First-principles data

B2GP-PLYP-D3(BJ)//ωB97X-D3(BJ) predicts that the cleavage of gaseous (InH₃)2 into the monomer anion InH₃⁻ and a neutral InH₃ monomer upon electron capture (remark: not checked against measurements) has a thermochemical reaction threshold ΔE(0 K) of 0.55 eV.
r²SCAN+rVV10 predicts that the reaction [C2H5O]* + HfCl4 → Cl* + [C2H5O]HfCl3 at a full inhibitor layer of ethanol (bound by EtOH → C2H5O* + ½ H2; 4.7 per nm²) on Cu(111) (clean surface) (slab cell with a surface area of 1.48 nm²) (remark: not checked against measurements; a lower path may exist; the top may be a constrained point on the way into the layer) has a transition-state energy referenced to the reactants at infinite separation of -0.05 eV.
HSE06-D3(BJ)//r²SCAN+rVV10 predicts that the etch step (*Si)GeH2F → *SiF + GeH2(g) (GeH2 leaving) on hydrogen-terminated silicon (111) with one Si-H bond per top-layer atom (1.15 nm² slab model) (remark: its k-points omit Γ, so the gap may be too wide) has a calculated initial thin-slab band gap including surface states of 1.85 eV, a HOMO level of the slab before the etch step (E_vac = 0) of -5.49 eV, a slab LUMO energy vs. vacuum before the reaction step of -3.63 eV, a calculated E_LUMO − E_HOMO of the reacted thin slab (surface states counted, any gas product removed) of 1.84 eV, a highest occupied energy level of the slab relative to vacuum after the reaction step and removal of any gaseous product of -5.50 eV and a bottom of the slab's unoccupied states relative to vacuum at the end of the step, with any evolved gas removed of -3.66 eV.
transition-state theory on rev-vdW-DF2//r²SCAN+rVV10 (no better than guessing on published processes) gives the initial uptake of (cyclopentadienyl)indium after the inhibitor (dimethylamino)trimethylsilane (100 Pa; a layer with a one-molecule gap in each cell wherever it stays) on bare (100) face of TiN vs. amorphous SiO₂ with 4.1 OH per nm² (under 10 Pa of precursor) (remark: this method missed its lab check on sticking probabilities; first steps on ideal surfaces, not a film's selectivity; one patch of a glass that a learned potential made; the limits are for a further step that takes 1 s or no time; the reference surface relaxed to a lower form; the slab has a lower form; this approach missed its lab check on selectivity; uptake on SiO2 may be too high; uptake on TiN(100) may be too low) a lower limit of log10(uptake rate on TiN(100) / uptake rate on SiO₂) at 150 °C of 1.4, a lower limit of log10(uptake rate on TiN(100) / uptake rate on SiO₂) at 250 °C of -1.3, an upper end of the estimated range of log10 of the TiN(100)-to-SiO₂ uptake rate ratio at 150 °C of 4.8 and an upper end of the estimated range of log10 of the TiN(100)-to-SiO₂ uptake rate ratio at 250 °C of 3.8.
a collision-limit estimate on CCSD(T)//PBE0-D3(BJ) with Lindemann falloff predicts that the gas-phase reaction Cu(hfac)(vtms) → Cu(hfac) + vtms (hfac: hexafluoroacetylacetonate, vtms: vinyltrimethylsilane, SiC5H12) (remark: not checked against measurements) has a log10 of the upper-bound rate coefficient in s⁻¹ (300 °C, 100 Pa N₂ buffer gas) of 2.4.
detailed balance with unit sticking on r²SCAN+rVV10//rev-vdW-DF2 gives C₂H₂ adsorbed on the Ru(0001) surface (remark: the same calculation in rev-vdW-DF2 missed its lab check on binding energies) a log10 k_des(200 °C) in s⁻¹ of -20.1, a log10 k_des(300 °C) in s⁻¹ of -13.6 and a log10 k_des(400 °C) in s⁻¹ of -9.1.
HISS + transition-state theory with a kT/h prefactor gives a Si DB (back bonds: 2 Ge, 1 O) near the HfO₂/SiO₂/Si₀.₇₅Ge₀.₂₅(001) interface (Si₀.₇₅Ge₀.₂₅ pseudomorphic to Si) (0.4 Å into the Si0.75Ge0.25 from interface 4, the lower (001) face of Si0.75Ge0.25 against SiO2, total charge 0, reaction: Si• + H2O → Si-OH + H) (remark: one path at one site in one model; the molecule starts bonded to another atom; the released atom ends up bonded, not free; more than one step, with one saddle converged; not checked against measurements) a decadic logarithm of the forward rate constant in 1/s, corrected for zero-point energy, at 125 °C of -9.1 and a decadic logarithm of the forward rate constant in 1/s, corrected for zero-point energy, at 400 °C of 0.1.
harmonic transition-state theory on rev-vdW-DF2 gives CCHCHCHC* → CHCHC* + CHC* on Al-terminated Al₃Ti(110) (remark: this method missed its lab check on barriers) a log10(k1/s⁻¹), forward step, T = 200 °C of 0.8, a log10(k1/s⁻¹), forward step, T = 300 °C of 2.9, a log10(k1/s⁻¹), forward step, T = 400 °C of 4.4 and a base-10 logarithm of the per-site reverse rate constant in s⁻¹ at 300 °C and unit coverages of 5.8.
RPBE + Boltzmann transport with electron-phonon scattering predicts that LiPtIn2 in Fm-3m (remark: the same calculation in r2SCAN missed its lab check on Hall coefficients for a constant mean free path) has a low-field ordinary Hall constant at 295 K (positive if hole-like) of 2.01 ×10⁻¹⁰ m³/C and a μ_Hall (T = 295 K, e-ph scattering only) of 21 cm²/(V s).
r²SCAN on r²SCAN+rVV10 geometries predicts that intact adsorbed SiMe2(NMe2)2 on amorphous InGaZnO4 with 6.9 OH per nm² (coverage 0.86 per nm²) (remark: one small patch, and a learned potential made the glass; the surface is metastable, as it has a lower form; a bond of the surface opens) has a ΔE_vac relative to the adsorbate-free surface of -0.35 eV.
RPBE ΔSCF on r²SCAN+rVV10 geometries gives an F atom (in F5W; bonded to W; one of 3 alike) of reacted WF6 (split into F5W (on Al) and F (on Al)) on bare Al(111) (coverage 0.91 per nm²) (remark: its lab check passed, but had no case like this; other products may be lower) a F 1s BE (vs. EF, one-point calibration to experiment) of 684.27 eV.
DFT-r2SCAN gives interstitial H in wurtzite GaN in P63mc (charge -1, C3v symmetry, local vibrational mode: the 2nd highest of 2) a KE(defect H)/KE(mode) of 0.94 and an angle between the c axis and the displacement of the defect H atom of 2 deg.